First-principles data

According to DD-r2SCAN, a Co_Ga center in gallium nitride GaN (total magnetic moment 5 μB for q = +1 and 4 μB for q = 0) has a charge-state transition level (+1/0) referenced to the VBM of 0.36 eV and a charge-state transition level (+1/0) under the CBM of 3.33 eV. According to r2SCAN+rVV10, an adatom of Ag on free-standing monolayer phosphorene (remark: depends on the cell's size; such values missed their lab check) has a charge-state transition level (0/−1) referenced to the VBM of 1.26 eV, a charge-state transition level (0/−1) under the CBM of -0.23 eV and an absolute (0/-1) transition level (vacuum level = 0) of -3.93 eV. At the r²SCAN level, an extra La atom in amorphous Ga2O3 (mean over cells' lowest sites) (remark: not checked against measurements; a learned potential made the glass; a charge between them is left out, as it didn't stay on the guest) shows a charge-state transition level (+3/+1) referenced to the VBM of 2.15 eV. At the DD-RSH-CAM level, a Pt_Zr center in orthorhombic zirconium oxide ZrO₂ (space group Pca2₁, #29) (remark: spin-orbit coupling matters here, and is left out; less sure for a partly filled d or f shell) shows a charge-state transition level (+1/0) referenced to the VBM of 1.82 eV, a charge-state transition level (+1/0) under the CBM of 4.64 eV, a charge-state transition level (−2/−4) referenced to the VBM of 4.63 eV and a charge-state transition level (−2/−4) under the CBM of 1.84 eV. At the rev-vdW-DF2 level, Nb at the Mo site of a free-standing 2H-phase Janus MoSSe monolayer (remark: such values missed their lab check) shows a charge-state transition level (0/−1) referenced to the VBM of 0.46 eV, a charge-state transition level (0/−1) under the CBM of 1.16 eV and an absolute (0/-1) transition level (vacuum level = 0) of -5.40 eV. According to dielectric-dependent range-separated hybrid r2SCAN, substitutional V at the Mo site in freestanding monolayer 2H-MoS₂ under 2% biaxial tensile strain (remark: a charge is only barely stable; such values missed their lab check) has a charge-state transition level (+1/0) referenced to the VBM of 0.01 eV, a charge-state transition level (+1/0) under the CBM of 2.23 eV and an absolute (+1/0) transition level (vacuum level = 0) of -6.50 eV. According to r2SCAN with HSE06 band edges, a Taᵢ center in aluminum nitride AlN (remark: a lower state may be missing; spin-orbit coupling matters here, and is left out; less sure for a partly filled d or f shell; the host's gap may be too narrow) has a charge-state transition level (+2/+1) referenced to the VBM of 3.64 eV, a charge-state transition level (+2/+1) under the CBM of 1.96 eV, a charge-state transition level (+1/0) referenced to the VBM of 4.32 eV, a charge-state transition level (+1/0) under the CBM of 1.27 eV, a charge-state transition level (0/−1) referenced to the VBM of 4.92 eV and a charge-state transition level (0/−1) under the CBM of 0.68 eV. At the DD-r2SCAN level, an Y_Si center in alpha-quartz SiO₂ (total magnetic moment 1 μB for q = 0 and 0 μB for q = -1) (remark: it has rearranged away from the named sites) shows a charge-state transition level (0/−1) referenced to the VBM of 3.43 eV and a charge-state transition level (0/−1) under the CBM of 7.15 eV. At the DD-RSH-CAM level, a F_O center in rhombohedral ordered PbZr₀.₅Ti₀.₅O₃ (space group R3m, #160) (9b site, 1 Ti and 1 Zr neighbors at an average distance of 2.05 Å) (remark: this method missed its lab check) shows a charge-state transition level (+1/0) referenced to the VBM of 3.08 eV and a charge-state transition level (+1/0) under the CBM of 1.31 eV. According to dielectric-dependent range-separated hybrid r2SCAN, tellurium ad-atom on a single freestanding sheet of 2H-phase MoTe₂ (remark: the defect holds the carrier little better than the perfect sheet does; a charge is only barely stable; such values missed their lab check) has a charge-state transition level (0/−1) referenced to the VBM of 1.77 eV, a charge-state transition level (0/−1) under the CBM of 0.14 eV and an absolute (0/-1) transition level (vacuum level = 0) of -3.63 eV. At the DD-r2SCAN level, an Oᵢ center in α-Al₂O₃ (total magnetic moment 1 μB for q = +1 and 0 μB for q = 0) shows a charge-state transition level (+1/0) referenced to the VBM of 2.22 eV and a charge-state transition level (+1/0) under the CBM of 7.93 eV. According to DD-r2SCAN, an Oᵢ center in monoclinic indium gallium zinc oxide InGaZnO₄ (space group P2/m, #10) (ordered cation arrangement, net magnetization 0 μB (q = +2), 1 μB (q = +1)) has a charge-state transition level (+2/+1) referenced to the VBM of 0.86 eV and a charge-state transition level (+2/+1) under the CBM of 3.22 eV. According to r²SCAN, the Nᵢ-Nᵢ associate in monoclinic HfO₂ (lowest-energy configuration for each charge state) (remark: not checked against measurements) has a charge-state transition level (+2/0) referenced to the VBM of 0.96 eV, a pressure coefficient of the energy separation from the VBM up to the (+2/0) level of -10 meV/GPa and a pressure derivative of the (+2/0) level depth below the conduction-band minimum of 15 meV/GPa. At the DD-RSH-CAM level, a B_W center in 2H-WSe₂ (remark: this method missed its lab check) shows a charge-state transition level (0/−1) referenced to the VBM of 0.58 eV, a charge-state transition level (0/−1) under the CBM of 0.93 eV, a charge-state transition level (−1/−2) referenced to the VBM of 1.09 eV and a charge-state transition level (−1/−2) under the CBM of 0.42 eV. At the DD-RSH-CAM level, an O_Ge center in Ge (remark: an unsure finite-size correction; a charge may not be stable; not converged with the cell's size; spin-orbit coupling matters here, and is left out; a less sure level; this method missed its lab check) shows a charge-state transition level (−1/−2) referenced to the VBM of 0.51 eV and a charge-state transition level (−1/−2) under the CBM of 0.20 eV. According to r2SCAN+rVV10 with HSE06 band edges, interstitial W in h-BN (space group P63/mmc) (remark: a lower state may be missing; spin-orbit coupling matters here, and is left out; less sure for a partly filled d or f shell; an unsure finite-size correction; the host's gap may be too narrow) has a charge-state transition level (+2/+1) referenced to the VBM of 1.22 eV and a charge-state transition level (+2/+1) under the CBM of 4.30 eV. At the G₀W₀@r2SCAN + r2SCAN relaxation energies level, a Be_C center in 3C-SiC (space group F4̄3m, #216) (remark: an unsure finite-size correction; a charge may not be stable; not converged with the cell's size; not checked against measurements) shows a charge-state transition level (+4/+3) referenced to the VBM of 0.77 eV and a charge-state transition level (+3/+2) referenced to the VBM of 0.95 eV. At the DD-RSH-CAM level, a Ta_Hf center in orthorhombic ordered Hf₀.₅Zr₀.₅O₂ (space group Cmmm, #65) (remark: spin-orbit coupling matters here, and is left out; less sure for a partly filled d or f shell; the carriers may be the host's own; a charge may not be stable; this method missed its lab check) shows a charge-state transition level (0/−1) referenced to the VBM of 5.89 eV, a charge-state transition level (0/−1) under the CBM of 0.57 eV, a charge-state transition level (−1/−3) referenced to the VBM of 6.08 eV and a charge-state transition level (−1/−3) under the CBM of 0.37 eV. At the G₀W₀@r2SCAN + r2SCAN relaxation energies level, a Pᵢ center in sinoite (Si₂ON₂) (remark: a lower state may be missing; an unsure finite-size correction; the host's gap may be too narrow; not converged with the cell's size; not checked against measurements) shows a charge-state transition level (+3/+2) referenced to the VBM of 1.16 eV, a charge-state transition level (+2/+1) referenced to the VBM of 2.14 eV and a charge-state transition level (−1/−3) referenced to the VBM of 6.33 eV. According to DD-RSH-CAM, a Wᵢ center in monoclinic ordered In₀.₁₂₅Al₀.₈₇₅N (space group Cm, #8) (ordered alloy) (remark: a lower state may be missing; spin-orbit coupling matters here, and is left out; less sure for a partly filled d or f shell; an unsure finite-size correction; this method missed its lab check) has a charge-state transition level (+6/+4) referenced to the VBM of 0.68 eV and a charge-state transition level (+6/+4) under the CBM of 4.54 eV. At the dielectric-dependent range-separated hybrid r2SCAN level, germanium atom replacing tin in a free-standing SnO monolayer (remark: the defect holds the carrier little better than the perfect sheet does; such values missed their lab check) shows a charge-state transition level (0/−1) referenced to the VBM of 4.59 eV, a charge-state transition level (0/−1) under the CBM of 1.03 eV and an absolute (0/-1) transition level (vacuum level = 0) of -2.47 eV. At the r2SCAN+rVV10 with HSE06 band edges level, a Co_Zn center in zinc telluride ZnTe (remark: spin-orbit coupling matters here, and is left out; less sure for a partly filled d or f shell; this method missed its lab check) shows a charge-state transition level (0/−1) referenced to the VBM of 1.42 eV and a charge-state transition level (0/−1) under the CBM of 0.90 eV. At the r2SCAN+rVV10 with spin–orbit coupling level, Mo on Zr's site in free-standing monolayer 1T-ZrS2 (remark: such values missed their lab check) shows a charge-state transition level (0/−1) referenced to the VBM of 0.78 eV, a charge-state transition level (0/−1) under the CBM of 0.71 eV and an absolute (0/-1) transition level (vacuum level = 0) of -5.98 eV. At the r²SCAN level, a Taᵢ center in Si (lowest-energy configuration for each charge state) shows a charge-state transition level (0/−1) referenced to the VBM of 0.66 eV, a pressure coefficient of the energy separation from the VBM up to the (0/-1) level of -17 meV/GPa and a pressure derivative of the (0/-1) level depth below the conduction-band minimum of -1 meV/GPa. When Si (Fd-3m) is measured, the defect level below the conduction band is 0.22 eV (for Ta, acceptor, probably interstitial). At the HISS level, an Ag_Ga center in beta-Ga₂O₃ (Ga site, CN = 6 (O), d_avg = 2.00 Å, M = 1 μB (q = +1), 2 μB (q = 0)) (remark: this method missed its lab check) shows a charge-state transition level (+1/0) referenced to the VBM of 1.36 eV and a charge-state transition level (+1/0) under the CBM of 4.03 eV. At the G₀W₀@r2SCAN + r2SCAN relaxation energies level, a Pb_Mg center in magnesium oxide MgO (remark: spin-orbit coupling matters here, and is left out; the host's gap may be too narrow; not converged with the cell's size; not checked against measurements) shows a charge-state transition level (+1/0) referenced to the VBM of 3.73 eV. According to r2SCAN with HSE06 band edges, a Zr_Si center in alpha-Si₃N₄ (space group P31c, #159) (Wyckoff position 6c, coordinated by 4 N at an average distance of 1.74 Å) (remark: less sure for a partly filled d or f shell; the host's gap may be too narrow) has a charge-state transition level (0/−1) referenced to the VBM of 5.03 eV and a charge-state transition level (0/−1) under the CBM of 1.10 eV. According to HSE06, P on S's site in 1T-HfS2 (space group P-3m1) (remark: not checked against measurements) has a charge-state transition level (0/−1) referenced to the VBM of 0.55 eV and a charge-state transition level (0/−1) under the CBM of 1.29 eV. According to HSE06, Si substitutional at the W site of freestanding single-layer 2H-WS₂ (remark: a charge is only barely stable; such values missed their lab check) has a charge-state transition level (+1/0) referenced to the VBM of 0.09 eV, a charge-state transition level (+1/0) under the CBM of 2.27 eV and an absolute (+1/0) transition level (vacuum level = 0) of -6.02 eV. According to HSE06, a Sb_Al center in monoclinic ordered Sc₀.₁₂₅Al₀.₈₇₅N (space group Cm, #8) (ordered alloy, Wyckoff position 2a, coordinated by 4 N at an average distance of 1.91 Å) (remark: a charge may not be stable; the host's gap may be too narrow) has a charge-state transition level (0/−1) referenced to the VBM of 4.28 eV, a charge-state transition level (0/−1) under the CBM of 1.10 eV, a charge-state transition level (−1/−2) referenced to the VBM of 4.36 eV and a charge-state transition level (−1/−2) under the CBM of 1.02 eV. At the HSE06 level, O at an interstitial site in amorphous In-Ga oxide (In:Ga = 1:5 at. ratio) (at a site where it rests at charge 0 as a peroxide ion, with O bonded to Ga at 1.94 Å, Ga at 1.95 Å, and O bonded to Ga at 1.94 Å) (remark: a learned potential made the glass; not checked against measurements, and a related check on crystals missed; one site in one model; includes a lasting rearrangement of the glass) shows a charge-state transition level (0/−2) referenced to the VBM of 1.54 eV. At the HSE06 level, an Y_Si center in zircon-type HfSiO₄ (remark: the carriers may be the host's own; a charge may not be stable; the host's gap may be too narrow; not checked against measurements) shows a charge-state transition level (+3/+2) referenced to the VBM of 0.35 eV and a charge-state transition level (+3/+2) under the CBM of 6.86 eV.